| compound | space group | system | theory | density of states within about 0.2 eV of the Fermi level [states/eV per atom] |
|---|---|---|---|---|
| HfRuPtSi2 | I-4m2 | (100) surface, 5.9 Å film | DFT-LDA | 0.734 |
| Zr4NbN4 | I4/m | (100) surface, 3.5 Å film | HSE | 0.550 |
| IrRhZnGa(110) | F-43m, no. 216 | 4.2 Å film | HSE12 | 0.296 |
| NbMoS2Se2 | C2/m | sheet, 1 layer | r2SCAN+D3(BJ) | 0.491 |
| SrMgPd2Ga | I-4m2, no. 119 | - | DFT-LDA | 0.460 |
| Ba2SrZn | - | thin film exposing the (110) face, about 8 Å thick, with Rb for the outermost Ba | GGA-PBEsol | 0.950 |
| CaScSe2(11-20) | R-3m, no. 166 | 5.9 Å film | r²SCAN | 0.524 |
| MoRuGe4(010) | P21/m, no. 11 | 5.2 Å film | GGA-PBEsol | 0.520 |